Calculated properties

Compound & Symmetry & Method & Remark & Pugh's ductility index (B/G) & Longitudinal sound velocity [km s⁻¹] & Transverse sound velocity [km s⁻¹] & Mean acoustic wave velocity [km s⁻¹] & ΘD [K] & Minimal lattice thermal conductivity (k_min) [W/m·K] \\
\hline
tetragonal V3Mn2Rh & P4/mmm, tetragonal & r2SCAN & metallic, and in good metals electrons carry most of the heat & 1.42 & 5.45 & 3.28 & 3.63 & 454 & 1.2 \\
orthorhombic Sr5Ga2N4 & Cmce, orthorhombic & r2SCAN & - & 1.62 & 4.78 & 2.78 & 3.08 & 332 & 0.75 \\
monoclinic Ba3In3Ga & C2/m, monoclinic & r2SCAN & metallic, and in good metals electrons carry most of the heat & 1.83 & 2.92 & 1.64 & 1.83 & 164 & 0.31 \\
monoclinic Rb4P2Se9 & C2/c, monoclinic & r²SCAN+rVV10 & - & 1.99 & 2.65 & 1.46 & 1.62 & 152 & 0.31 \\
tetragonal ScCu6Si2 & P4/mmm, tetragonal & r2SCAN & metallic, and in good metals electrons carry most of the heat & 2.92 & 5.50 & 2.67 & 3.00 & 378 & 1.1 \\
La3Ru4Ga4 & I-43m & r2SCAN & metallic, and in good metals electrons carry most of the heat & 2.82 & 4.50 & 2.21 & 2.48 & 269 & 0.66 \\
monoclinic TaRh6Pt2 & C2/m, monoclinic & r2SCAN & metallic, and in good metals electrons carry most of the heat & 2.01 & 5.51 & 3.01 & 3.36 & 411 & 1.1 \\
Sc6MgCo2 & Immm & r2SCAN & metallic, and in good metals electrons carry most of the heat & 2.73 & 5.14 & 2.55 & 2.86 & 311 & 0.76 \\
tetragonal BaCa2BiAs & P4mm, tetragonal & r²SCAN+rVV10 & - & 2.64 & 3.11 & 1.56 & 1.75 & 152 & 0.30 \\
Ca2NiGa2 & C2/m & r2SCAN & metallic, and in good metals electrons carry most of the heat & 2.66 & 4.27 & 2.14 & 2.40 & 256 & 0.61 \\
Y6Mg23Te & Fm-3m & r2SCAN & metallic, and in good metals electrons carry most of the heat & 1.94 & 5.24 & 2.89 & 3.22 & 330 & 0.73 \\
tetragonal Zr5SnP2 & I4/mcm, tetragonal & r2SCAN & metallic, and in good metals electrons carry most of the heat & 1.67 & 5.91 & 3.41 & 3.79 & 418 & 0.97 \\
MgBeTe2 & Pmn21 & r²SCAN+rVV10 & - & 2.11 & 4.21 & 2.27 & 2.53 & 250 & 0.54 \\
tetragonal Ba2MnSe2F2 & P-4m2, tetragonal & r2SCAN & - & 1.95 & 4.04 & 2.23 & 2.48 & 256 & 0.57 \\
Heusler SmAg2In & - & r2SCAN & metallic, and in good metals electrons carry most of the heat & 3.11 & 3.58 & 1.70 & 1.91 & 204 & 0.50 \\
tetragonal LaRhAuAl2 & P4/nmm, tetragonal & r2SCAN & metallic, and in good metals electrons carry most of the heat & 2.36 & 4.56 & 2.37 & 2.65 & 292 & 0.71 \\